Computed values

At the r2SCAN+rVV10 level, CrNbS2 (Pc) shows an energy lowering from the most stable collinear to a non-collinear spin structure of 1.7 meV per magnetic atom, a frozen-geometry noncollinear (NCL) energy gain of 0.0 meV per magnetic atom, a stabilisation energy of non-coplanar magnetic order with respect to the lowest-energy planar or collinear order of 0.0 meV per magnetic atom, an energy lowering from the trial's own spin structure to the most stable one found, whether collinear or non-collinear of 8.1 meV per magnetic atom, an angle between moments on the nearest non-collinearly aligned neighbours of 120 deg and a net magnetisation per magnetic atom with non-collinear spins allowed of 0.00 μB.
According to r2SCAN+U, spinel Ni2GeO4 has an energy lowering from the most stable collinear to a non-collinear spin structure of 0.6 meV per magnetic atom, a frozen-geometry noncollinear (NCL) energy gain of 0.6 meV per magnetic atom, a stabilisation energy of non-coplanar magnetic order with respect to the lowest-energy planar or collinear order of 0.0 meV per magnetic atom, an energy lowering from the trial's own spin structure to the most stable one found, whether collinear or non-collinear of 1.2 meV per magnetic atom, an angle between moments on the nearest non-collinearly aligned neighbours of 45 deg and a net magnetisation per magnetic atom with non-collinear spins allowed of 0.00 μB.
At the r2SCAN+U level, Cu3Cd2Mn3Tc8O24 (#200) shows an energy lowering from the most stable collinear to a non-collinear spin structure of 10.9 meV per magnetic atom, a frozen-geometry noncollinear (NCL) energy gain of 12.7 meV per magnetic atom, a stabilisation energy of non-coplanar magnetic order with respect to the lowest-energy planar or collinear order of 0.0 meV per magnetic atom, an energy lowering from the trial's own spin structure to the most stable one found, whether collinear or non-collinear of 10.9 meV per magnetic atom, an angle between moments on the nearest non-collinearly aligned neighbours of 114 deg and a net magnetisation per magnetic atom with non-collinear spins allowed of 0.61 μB.
At the r2SCAN+rVV10 level, FeIn2Te4 (Cm) shows an energy lowering from the most stable collinear to a non-collinear spin structure of 8.4 meV per magnetic atom, a frozen-geometry noncollinear (NCL) energy gain of 7.1 meV per magnetic atom, a stabilisation energy of non-coplanar magnetic order with respect to the lowest-energy planar or collinear order of 0.0 meV per magnetic atom, an energy lowering from the trial's own spin structure to the most stable one found, whether collinear or non-collinear of 8.4 meV per magnetic atom, an angle between moments on the nearest non-collinearly aligned neighbours of 126 deg and a net magnetisation per magnetic atom with non-collinear spins allowed of 0.22 μB.